Simulation summary

rev-vdW-DF2 gives Ir(CH₂CHCH₂)₃ on CH₂CHCH₂-precovered Ir(111) (3.1 CH₂CHCH₂/nm²) (slab cell with a surface area of 1.61 nm²) a shortest bond from adsorbate C to surface Ir of 2.14 Å, a longest Ir-C bond length within the adsorbate of 2.18 Å and a longest C-C bond length within the adsorbate of 1.50 Å.